First-principles data

compound, symmetry, system, method, remark, result
LaPd2In, P6_3/mmc, relaxed using the r2SCAN functional, r2SCAN + Boltzmann transport with a constant relaxation time, this method missed its lab check on Hall coefficients for a constant mean free path, "ordinary low-field Hall coefficient RH for B ∥ a at 295 K (negative for electrons) -1.80 ×10⁻¹⁰ m³/C; 295 K low-field ordinary Hall coefficient (B along c, electrons negative, holes positive) -1.48 ×10⁻¹⁰ m³/C; ordinary RH at 295 K (low-field limit, directional average, negative if electron-like) -1.69 ×10⁻¹⁰ m³/C"
S at the Σ13 (431)[-111] symmetric tilt grain boundary in bcc Mo, -, one solute atom per 1.01 nm², RPBE, the same calculation in r2SCAN missed its lab check, "E_seg,min (from a bulk Mo substitutional site, negative if bound) -1.83 eV"
clean (001)-oriented slab of monoclinic HfO2, -, "etch step CHF3(g) → CHF2 (on 1 Hf and 1 O) + F (on 2 Hf) (CHF3 breaking its C-F bond), cell area 1.06 nm²", r2SCAN+rVV10, "the surface is metastable, as it has a lower form", zero-point correction to the activation barrier from the adsorbed state -0.17 eV; ZPVE correction to the saddle-point energy relative to isolated reactants -0.15 eV; ZPE correction to E_ads before reaction 0.03 eV; ZPE(product) − ZPE(separated reactants) 0.03 eV
"Al-terminated RuAl(210) surface, CsCl structure type, atomically flat and clean", -, primitive 2D unit cell of the surface, PBEsol + Boltzmann transport, the same calculation in r2SCAN missed its lab check on pure metals, "surface diffuseness 1 − p (0 = fully specular) 0.575; direction-averaged (ρ − ρ_bulk)·d per surface of a thick film 5.81 μΩ cm nm; surface-scattering contribution to the resistivity–thickness product per surface, thick-film limit, current along [001] 1.28 μΩ cm nm; surface-scattering contribution to the resistivity–thickness product per surface, thick-film limit, current along [1-20] 10.35 μΩ cm nm; unrelaxed 1 − p, with p the Fuchs specularity parameter (0 for specular reflection) 0.593; surface-scattering contribution to the resistivity–thickness product per surface, thick-film limit, for fully diffuse scattering (p = 0) 10.11 μΩ cm nm"
gas-phase reaction Al(acac)I2 → Al(acac)I + I, -, acac: acetylacetonate, optB88-vdW//PBE0-D3(BJ), not checked against measurements, "heat of reaction, ΔH, at 298 K 340.8 kJ mol⁻¹"
isolated neutral Te–La diatomic system, -, "stationary Te atom bombarded by La at the stated lab energy, classical treatment, repulsive wall only, lowest state found", scalar-relativistic r2SCAN, not checked against measurements, cross-section for nuclear stopping at an energy of 209 eV 668 eV Å²; cross-section for nuclear stopping at an energy of 627 eV 1230 eV Å²; cross-section for nuclear stopping at an energy of 2089 eV 2250 eV Å²; cross-section for nuclear stopping at an energy of 6266 eV 3570 eV Å²
vacant O site in amorphous In–Zn oxide (In:Zn = 5:1), -, -, DFT (r2SCAN), "a learned potential made the glass; not checked against measurements; the RPA puts such levels lower in energy; leaves out sites that trap nothing; some of its traps are shallow in r2SCAN, and may ionise in a larger cell", "spread (1σ) of the +2/0 defect transition level over sites 0.46 eV; site-to-site variation (standard deviation) of the +2/0 level, after any energetically favorable hop at each charge 0.36 eV; site-to-site spread (SD) of the +2/0 CTL, both charge states held at one site 0.42 eV"
amorphous Al2O3 film on a β-Ga2O3(-201) substrate, -, mean line of the regular O atoms inside the amorphous Al2O3 in a stack, r2SCAN ΔSCF on HSE06 geometries, one small model of the interface; the glass has partly ordered; includes this model's interface dipole, ΔEB(O 1s) relative to the average inside β-Ga2O3 0.11 eV
Be-Si co-doped wurtzite GaN with 8.33% Be and 8.33% Si on the cation sites, -, "fully relaxed, single Ga40Be4Si4N48 SQS", r2SCAN+rVV10, not checked against measurements, electromechanical coupling coefficient k_t² 1.1 %
monoclinic ZrO2, P21/c, "C on Zr's site, neutral, C relaxed off the site, like an interstitial beside a vacancy, 1e20 defects/cm³, 300 K, relaxation-time approximation", HSE06 (partly with r2SCAN force constants) + T-matrix and Boltzmann transport, the same calculation in r2SCAN missed its lab check; the host's anharmonic force constants fit less well than usual, phonon frequency f_50 at 50% of the accumulated κph 2.5 THz; phonon mean free path at 50% cumulative thermal conductivity 26 nm
BaTiO3, P4mm, "tetragonal perovskite structure, in shear on (010) along [001], other stresses relaxed", DFT (r2SCAN), "in r2SCAN the structure is unstable, or nearly so, even before it's strained", relative change in shear-plane spacing at 12.2% shear strain 8.5 %; relative change in shear-plane spacing at 14% shear strain 10.8 %; relative change in shear-plane spacing at 14.8% shear strain 12.2 %; relative change in shear-plane spacing at 15.8% shear strain 14.0 %; relative change in shear-plane spacing at 17.5% shear strain 18.5 %
Si(100) 2×1 with both atoms of every dimer bearing one Cl, -, "etch step (*Si)GeCl3 + *Si-Cl → *Si-*Si + GeCl4(g), where the two that stay were already bonded before the step (GeCl4 leaving, with a neighbour's Cl; once the site has reacted with 2 Cl2; Ge in place of the reacting Si atom), cell area 1.18 nm²", RPBE//r2SCAN+rVV10, r2SCAN+rVV10 missed its lab check on desorption; includes the strain of a crowded layer, ΔE_rxn (to separated products) -2.16 eV